First-principles data

HSE06 gives orthorhombic SrAu2SiS4 (#23) a calculated smallest direct gap of 2.786 eV. GW (G0W0 from r²SCAN) predicts that orthorhombic Pb2ZnS2Se (#36) ((001) in-plane biaxial strain of -1.5%) has a calculated smallest direct gap of 2.150 eV. r2SCAN predicts that monoclinic Mg2Zn4Se5Te (#8) ((100) in-plane biaxial strain of +1%) has a calculated smallest direct gap of 1.597 eV. evGW0@PBEsol gives SrBi2O6 (P-31m) (+3% uniaxial strain along [11-20], other dimensions held) a calculated smallest direct gap of 2.744 eV and a median energy of the optical transitions of 8.516 eV. In the lab, unstrained Se0.5Te0.5 (alloy, P3121) shows an optical gap of 0.75 eV (approximate, nominal composition, optical absorption). HSE06+D3 gives triclinic TeSe (#1) (uniaxially strained by +1% along [100], zero transverse strain) (remark: doubtful: the step to a band edge, which was taken from another method's bands, may not hold here) a calculated smallest direct gap of 1.578 eV. vdW-DF gives trigonal Hf4ZrS6Se4 (#156) (at 2 GPa) a calculated smallest direct gap of 1.255 eV. LC-ωPBE predicts that triclinic Bi2SO5 (#1) (at 7.5 GPa) has a calculated smallest direct gap of 9.176 eV. DD-r²SCANH predicts that tetragonal Rb2CdTiO4 (#82) (in the K2CdTiO4 lattice) has a calculated smallest direct gap of 6.625 eV. GW (G0W0 from PBEsol) predicts that monoclinic NaAuH2S2 (#6) has a calculated smallest direct gap of 2.136 eV. HSE12s gives orthorhombic MgZnNa4Si2Se8 (#38) a calculated smallest direct gap of 2.227 eV. GW (G0W0 from PBE) predicts that hexagonal MgHCl (#194) has a calculated smallest direct gap of 5.585 eV. HSEsol predicts that monoclinic AgZnGaSe3 (#8) (+0.5% [010] uniaxial strain) has a calculated smallest direct gap of 0.990 eV.